First-principles data

Crystal, Space group, Method, Remark, Energy of formation [eV/atom]
WNbMo₃, No. 160, r2SCAN, -, -0.1
Ba₂MgTe₂F₂, No. 115, SevenNet-0 (machine-learned potential), -, -2.5
NaMg₄SbBi₂, No. 123, SevenNet-l3i5 (machine-learned potential), -, -0.3
BiSc3In2N6, P3m1, SOGGA, -, -0.8
Zr₂S, No. 164, optB88-vdW, -, -1.2
Mg₂Si₂Bi₃Sb, No. 5, r2SCAN, -, 0.0
MgGaInSe₂Te₂, No. 5, r2SCAN+rVV10, -, -0.7
Ba₂Ga₄TeSe₇, No. 6, HSE06, -, -1.2
Ag₂AuIn, No. 123, PBEsol, -, -0.1
BaZrCo₂, No. 123, r2SCAN, -, 0.2
Ca₂La₄PdPt₅, No. 139, PET-OMat-S (machine-learned potential), -, -1.0
MgHfO₃, No. 148, MACE-MPA-0 (machine-learned potential), -, -3.3
Ti₃Pt₂Au, No. 123, OFR2, -, -0.7
Sr₂TaNO₃, No. 63, LDA, doubtful: it includes the strain energy of another functional's geometry, -2.9
Cu2CdSiS4, Pc, HSE06, -, -0.7
Sr₂SeTe, No. 166, HSE06, doubtful: it includes the strain energy of another functional's geometry, -2.1